When the (1 1 0) surface of Ag2CdSiS2Se2 (space group Fmm2) (film thickness 11.3 Å) is calculated with optPBE-vdW, the IP is 6.05 eV.

When the (010) surface of Cd2HgTe3 (space group Imm2) (13.8 Å film) is calculated with MS-PBEl, the IP is 5.01 eV.

We ran DFT-HSE06 on the (11-20) surface of Zr3N4 (space group R-3m) (film thickness 8.5 Å) and found that its IP is 3.74 eV.

We ran HSEsol on the (1 1 0) surface of fluorite-type RaF2 (film thickness 9.0 Å) and found that its IP is 7.65 eV.

We ran WC on the (010) surface of Rb2PdO2 (space group Cmc21) (11.2 Å film) and found that its IP is 1.46 eV.

When a freestanding sheet of LaHCl2 (space group R3m) (layer count 1) is calculated with HSE06+D3, the IP is 8.36 eV.

We ran DFT-r2SCAN on the (11-20) surface of LaAuAsH (space group P3m1) (film thickness 13.0 Å) and found that its IP is 4.08 eV.

When a freestanding sheet of Bi2Sb2S3Se3 is calculated with DFT (LDA) (remark: doubtful), the IP is 5.62 eV.